{"formula": "orthorhombic TiFeSi(010)", "sg": "Pnma", "case": "film 7.7 angstroms in thickness", "xc": "r2SCAN", "magnetization M [μ_B/atom]": 0.21}
{"formula": "orthorhombic CsPbBr3(100)", "sg": "Cmcm", "case": "film 6.7 angstroms in thickness", "xc": "PET-OMat-S (machine-learned potential)", "specific surface energy [J m⁻²]": 0.17}
{"formula": "monoclinic Cu2Al2SSe3", "sg": "C2", "case": "Sb_Se defect (site 2 of 2), 1/18 substitution", "xc": "PBEsol", "M_tot per cell [Bohr magnetons]": 0.961, "largest single-site spin moment (m_max) [Bohr magnetons]": 0.147}
{"formula": "Heusler MnCo2Si", "sg": "Fm-3m", "observed": "ordered moment = 3.57 μB (Heusler, for Mn)", "xc": "r2SCAN", "electronic density of states near the Fermi level (within about 0.4 eV) [states/eV per atom]": 0.308, "largest single-site spin moment (m_max) [Bohr magnetons]": 3.150}
{"formula": "tetragonal VN(110)", "sg": "I41md", "case": "film 4.7 angstroms in thickness", "xc": "HISS", "remark": "doubtful: it includes the strain energy of another functional's geometry", "specific surface energy [J m⁻²]": 3.30}
{"formula": "orthorhombic Hf2TiNi2", "sg": "Immm", "xc": "PBEsol", "electronic density of states near the Fermi level (within about 0.2 eV) [states/eV per atom]": 1.009, "shear modulus (VRH average) [GPa]": 35.96, "Young's modulus (Voigt–Reuss–Hill average) [GPa]": 99.83, "Poisson's ratio (Hill)": 0.388, "polycrystalline P-wave velocity [km s⁻¹]": 4.261, "polycrystalline transverse sound velocity [km s⁻¹]": 1.823}
{"formula": "monoclinic Co3Ni2O8", "sg": "C2/m", "case": "V_O⁰ defect (next to 3 Co), supercell of 26 atoms", "xc": "PBEsol", "electronic density of states near the Fermi level (within about 0.4 eV) [states/eV per atom]": 0.698, "spin polarization near the Fermi level [%]": 13.06, "M_tot per cell [Bohr magnetons]": 3.967, "largest single-site spin moment (m_max) [Bohr magnetons]": 1.213}
{"formula": "monoclinic MgLu2TiO6(010)", "sg": "P21/c", "case": "film 11.1 angstroms in thickness", "xc": "SOGGA", "electron affinity χ [eV]": 2.86}
{"formula": "orthorhombic Pd2AgAuZn", "sg": "Cmcm", "xc": "HSE06", "polycrystalline transverse sound velocity [km s⁻¹]": 1.907, "Debye temperature (elastic) [K]": 255.0}
{"formula": "Ca3Zn2Ge4", "sg": "C2/m", "case": "(010) surface, 6.3 Å film", "xc": "HISS", "electronic density of states near the Fermi level (within about 0.2 eV) [states/eV per atom]": 0.386}
{"formula": "tetragonal NaZnAsO4", "sg": "I-4", "xc": "RS-DDH", "computed widest DOS gap near the Fermi level E_F [eV]": 6.451, "computed occupied-unoccupied gap [eV]": 6.451}
{"formula": "tetragonal MoRh2Co(100)", "sg": "I4/mmm", "case": "film 5.6 angstroms in thickness", "xc": "r²SCAN+rVV10", "electronic density of states near the Fermi level (within about 0.2 eV) [states/eV per atom]": 1.110, "spin polarization near the Fermi level [%]": -3.34, "largest single-site spin moment (m_max) [Bohr magnetons]": 2.127}
{"formula": "MnAu3", "case": "(100)-oriented film, approx. thickness 8 Å, Ag instead of the outermost Au", "xc": "HSE06", "computed bandgap energy [eV]": 0.00}
{"formula": "tetragonal Ti2Ir2Co2GaAl", "sg": "P-4m2", "xc": "PBEsol", "cell length a [Å]": 4.205, "c-axis length [Å]": 5.970}
{"formula": "ZrVMoGa4", "sg": "I-4m2", "xc": "HSE06", "formation energy from the elements [eV per atom]": -0.43}
{"formula": "monoclinic NbAs2(100)", "sg": "C2/m", "case": "film 8.1 angstroms in thickness", "xc": "HSE06", "remark": "doubtful", "WF [eV]": 4.86}
{"formula": "monoclinic Sr2Cu2HfSe5", "sg": "C2/m", "case": "Co_Cu defect, with 16.7% cobalt", "xc": "r²SCAN+rVV10", "M_tot per cell [Bohr magnetons]": 2, "largest single-site spin moment (m_max) [Bohr magnetons]": 1.929}
{"formula": "orthorhombic Au2Ag3Cu2(110)", "sg": "Cmmm", "case": "film 12.0 angstroms in thickness", "xc": "SOGGA", "remark": "doubtful: it includes the strain energy of another functional's geometry", "specific surface energy [J m⁻²]": 1.39}
{"formula": "Mg2CdHgTe4", "sg": "I-4", "case": "P substituting for Te, 1 in 16", "xc": "PBEsol", "ΔE_sub [eV]": 1.56}
{"formula": "orthorhombic Sc3NiZn2(010)", "sg": "Cmmm", "case": "film 13.7 angstroms in thickness", "xc": "HISS", "computed bandgap energy [eV]": 0.00}
{"formula": "CaMgPd", "case": "(100)-oriented film, approx. thickness 14 Å, Sn instead of the outermost Mg", "xc": "r2SCAN", "computed bandgap energy [eV]": 0.00}
{"formula": "BSe", "sg": "R-3m", "case": "sheet, 1 layer", "xc": "r²SCAN+D3(BJ)", "valence band maximum below the vacuum level [eV]": 5.89}
{"formula": "rhombohedral Mg4Pt2PdAu", "sg": "R-3m", "xc": "TM", "electronic density of states near the Fermi level (within about 0.4 eV) [states/eV per atom]": 0.338}
{"formula": "orthorhombic Cu4Cd2HfSnS8", "sg": "Amm2", "xc": "vdW-DF", "reciprocal of the direction-averaged inverse hole effective mass [m_e]": 0.509}